## monoclinic InZn2Sc3O8 (Cm, monoclinic), zirconium substitutional on scandium (ZrSc) (site 3 of 3), 1 in 6
GGA-PBEsol results
lattice constant a: 17.60 Å
length of lattice vector b: 3.385 Å
cell length c: 5.908 Å
average nearest-neighbor distance at the 5-coordinate dopant site: 2.024 Å
atomic volume change ΔΩ/Ω0: 1.331 %

## orthorhombic AlPtCo2 (Pmmm, orthorhombic)
GGA-PBEsol results
lattice constant a: 2.655 Å
length of lattice vector b: 3.596 Å
cell length c: 5.131 Å
calculated density: 11.52 g/cm³
⟨dNN⟩: 2.506 Å
smallest interatomic separation: 2.454 Å

## Sc2CS (P3m1)
GGA-PBEsol results
lattice constant a: 3.762 Å
cell length c: 6.323 Å
calculated density: 2.872 g/cm³
⟨dNN⟩: 2.192 Å
smallest interatomic separation: 2.039 Å

## tetragonal zirconium titanate (I-4m2, tetragonal)
GGA-PBE results
lattice constant a: 3.919 Å
cell length c: 10.26 Å

## rhombohedral AlZnScO4 (R3m, rhombohedral), silicon substitutional on aluminum (SiAl), 1 in 4
GGA-PBEsol results
lattice constant a: 3.222 Å
cell length c: 25.31 Å
average nearest-neighbor distance at the 5-coordinate dopant site: 1.762 Å
atomic volume change ΔΩ/Ω0: 0.417 %

## CoMn (Pm-3m)
GGA-PBEsol results
lattice constant a: 2.809 Å
calculated density: 8.531 g/cm³
⟨dNN⟩: 2.433 Å
smallest interatomic separation: 2.433 Å

## 2H-CuGaO2 (P63/mmc), F substituting for O, 25% F
GGA-PBEsol results
lattice constant a: 3.002 Å
cell length c: 12.11 Å
average nearest-neighbor distance at the 4-coordinate dopant site: 2.268 Å
atomic volume change ΔΩ/Ω0: 7.938 %

## trigonal NbTi5N6 (P-3m1, trigonal)
r2SCAN meta-GGA results
lattice constant a: 3.010 Å
cell length c: 14.88 Å

## hexagonal tungsten disilicide (P6_222, hexagonal), vanadium substitutional on tungsten, 1 in 9
r2SCAN meta-GGA results
lattice constant a: 4.585 Å
cell length c: 6.554 Å
average nearest-neighbor distance at the 10-coordinate dopant site: 2.580 Å
atomic volume change ΔΩ/Ω0: -0.686 %

## In2Al3As5 (R3m)
GGA-PBEsol results
lattice constant a: 4.131 Å
cell length c: 50.68 Å
calculated density: 4.558 g/cm³
⟨dNN⟩: 2.500 Å
smallest interatomic separation: 2.447 Å

## fluorite-type CuAl2 (Fm-3m, cubic), silver substitutional on copper (AgCu), 1 in 8
GGA-PBEsol results
lattice constant a: 5.762 Å
average nearest-neighbor distance at the 8-coordinate dopant site: 2.584 Å
atomic volume change ΔΩ/Ω0: 2.143 %

## trigonal AlScN2 (P3m1, trigonal), silicon substitutional on nitrogen (SiN) (next to 3 Al and 1 Sc), 1 in 18
GGA-PBEsol results
lattice constant a: 3.385 Å
cell length c: 5.165 Å
average nearest-neighbor distance at the 4-coordinate dopant site: 2.407 Å
atomic volume change ΔΩ/Ω0: 4.472 %

## trigonal SnGe (P-3m1, trigonal)
GGA-PBE results
lattice constant a: 4.363 Å
cell length c: 7.292 Å
calculated density: 5.286 g/cm³
⟨dNN⟩: 2.656 Å
shortest distance between non-H atoms: 2.621 Å

## TaTiCN (P4/mmm), Hf substituting for Ti, 1 in 8
GGA-PBE results
lattice constant a: 3.107 Å
cell length c: 4.394 Å
average nearest-neighbor distance at the 6-coordinate dopant site: 2.234 Å
atomic volume change ΔΩ/Ω0: 1.330 %

## hexagonal MoWSe4 (P-6m2, hexagonal), antimony substitutional on selenium (SbSe) (next to 3 W), 6.25% Sb
rev-vdW-DF2 results
lattice constant a: 3.306 Å
cell length c: 13.18 Å
average nearest-neighbor distance at the 3-coordinate dopant site: 2.781 Å
atomic volume change ΔΩ/Ω0: 1.119 %

## rhombohedral ZnCu (R-3m, rhombohedral)
GGA-PBEsol results
lattice constant a: 2.614 Å
cell length c: 12.47 Å

## HfZr3TiN5 (R3m), Pb substituting for Hf, 1 in 4
r2SCAN meta-GGA results
lattice constant a: 3.229 Å
cell length c: 39.10 Å
average nearest-neighbor distance at the 6-coordinate dopant site: 2.448 Å
atomic volume change ΔΩ/Ω0: 2.532 %

## orthorhombic Ca3GeS (Pnma, orthorhombic), nitrogen substitutional on sulfur (NS), 25% N
r2SCAN meta-GGA results
lattice constant a: 7.476 Å
length of lattice vector b: 10.12 Å
cell length c: 6.977 Å
average nearest-neighbor distance at the 6-coordinate dopant site: 2.465 Å
atomic volume change ΔΩ/Ω0: -4.835 %

## rhombohedral Zn2Cu5 (R-3m, rhombohedral), manganese substitutional on zinc (MnZn), 25% Mn
GGA-PBE results
lattice constant a: 2.616 Å
cell length c: 44.33 Å
average nearest-neighbor distance at the 12-coordinate dopant site: 2.611 Å
atomic volume change ΔΩ/Ω0: -0.646 %

## orthorhombic AlNaTe2 (Amm2, orthorhombic)
PBE+D3(BJ) results
lattice constant a: 3.876 Å
length of lattice vector b: 3.843 Å
cell length c: 14.82 Å

## monoclinic TiZrSi4 (P2/c, monoclinic)
r2SCAN meta-GGA results
lattice constant a: 4.913 Å
length of lattice vector b: 8.747 Å
cell length c: 4.914 Å
calculated density: 4.536 g/cm³
⟨dNN⟩: 2.567 Å
β (conventional cell): 119.3 °

## stannite-type HgCu2SiTe4, gallium substitutional on silicon (GaSi), 1 in 4
r2SCAN meta-GGA results
lattice constant a: 6.133 Å
cell length c: 11.97 Å
average nearest-neighbor distance at the 4-coordinate dopant site: 2.624 Å
atomic volume change ΔΩ/Ω0: 0.356 %

## AgAsO3 (R-3c)
r2SCAN meta-GGA results
lattice constant a: 5.719 Å
cell length c: 15.88 Å
calculated density: 5.111 g/cm³
⟨dNN⟩: 1.814 Å
average distance between As and its 3 nearest neighbours: 1.659 Å

## trigonal Zn2SSe (P3m1, trigonal)
GGA-PBE results
lattice constant a: 3.942 Å
cell length c: 6.475 Å

## GaAlSe3 (Cc)
GGA-PBEsol results
lattice constant a: 6.647 Å
length of lattice vector b: 11.67 Å
cell length c: 6.623 Å
calculated density: 4.543 g/cm³
⟨dNN⟩: 2.379 Å
β (conventional cell): 108.4 °

## CuPt-ordered InGaSb2 (R3m), Mg substituting for Ga, 1 in 7
GGA-PBEsol results
lattice constant a: 4.468 Å
cell length c: 22.02 Å
average nearest-neighbor distance at the 4-coordinate dopant site: 2.791 Å
atomic volume change ΔΩ/Ω0: 0.276 %

## trigonal AlGaAsSb (P3m1, trigonal), cadmium substitutional on aluminum (CdAl), 1 in 9
GGA-PBEsol results
lattice constant a: 4.168 Å
cell length c: 6.948 Å
average nearest-neighbor distance at the 4-coordinate dopant site: 2.680 Å
atomic volume change ΔΩ/Ω0: 0.459 %

## monoclinic In4P3As (Pm, monoclinic), germanium substitutional on phosphorus (GeP) (site 3 of 3), 1 in 12
GGA-PBE results
lattice constant a: 7.005 Å
length of lattice vector b: 4.230 Å
cell length c: 7.384 Å
average nearest-neighbor distance at the 4-coordinate dopant site: 2.624 Å
atomic volume change ΔΩ/Ω0: 0.794 %

## cubic perovskite barium ruthenate, sodium substitutional on barium (NaBa), 1 in 7
GGA-PBEsol results
lattice constant a: 3.955 Å
average nearest-neighbor distance at the 12-coordinate dopant site: 2.809 Å
atomic volume change ΔΩ/Ω0: -1.554 %

## orthorhombic Pd2LaP2 (Fmmm, orthorhombic)
r2SCAN meta-GGA results
lattice constant a: 5.949 Å
length of lattice vector b: 5.957 Å
cell length c: 9.954 Å
calculated density: 7.790 g/cm³
⟨dNN⟩: 2.541 Å
average distance between P and its 5 nearest neighbours: 2.456 Å

## Ga4Se3S (P3m1), Br substituting for Se (site 1 of 3), 1 in 12
PBE+D3(BJ) results
lattice constant a: 3.745 Å
cell length c: 15.82 Å
average nearest-neighbor distance at the 3-coordinate dopant site: 2.700 Å
atomic volume change ΔΩ/Ω0: 0.454 %

## trigonal ZnCdS2 (P3m1, trigonal)
GGA-PBEsol results
lattice constant a: 3.937 Å
cell length c: 13.07 Å
calculated density: 4.578 g/cm³
⟨dNN⟩: 2.390 Å
smallest interatomic separation: 2.315 Å